Simulation summary

Compound, Space group, System, Functional, Remark, Result
ZnSiPSb, Cc, biaxially strained by -0.75% in the (001) plane, PBEsol, -, lowest optical phonon at the zone centre (negative if imaginary) 67.70 cm⁻¹
ordered Ga₀.₄Al₀.₆As₀.₄Sb₀.₆, R3m, pressurized to 1.5 GPa, PET-OMAD-S+D3(BJ) (machine-learned potential), without LO-TO splitting, highest zone-center phonon 354 cm-1
VFeP, P63/mmc, -, PBEsol+SOC, -, density of states within about 0.2 eV of the Fermi level 1.108 states/eV per atom
ordered Mg₀.₅Cd₀.₅Se₀.₅Te₀.₅, I2₁2₁2₁, -, revPBE0, -, computed smallest direct gap 2.864 eV
Rb2ThAu2Te4, C2/m, -, PBEsol, doubtful, mean electronic relative permittivity 8.185; long-wavelength refractive index (mean over directions) 2.861
SnGe₅Se₅Te, P3m1, -, PET-OMat-S (machine-learned potential), -, bulk modulus 32 GPa
ordered Ba₀.₅Sr₀.₅Al₂O₄, P-31m, -, G0W0+BSE, -, refractive index at 589 nm with excitons 1.757
PtZnAg₂, P4mm, -, r2SCAN+SOC, -, density of states within about 0.2 eV of the Fermi level 0.254 states/eV per atom; mean Fermi velocity 10.47 10⁵ m/s
YCu₅Te, P4/mmm, keeping the YPd₅Te lattice, HISS, -, computed band gap 0.00 eV
zinc silicon nitride, R3m, pressurized to 10 GPa, r2SCAN, -, volume 10.0 Å³/atom
Ca₃NF₃, P2₁/m, -, HSE06, -, volume 15.3 Å³/atom
TiRhPt, Imm2, -, PBEsol, without LO-TO splitting, highest zone-center phonon 211 cm-1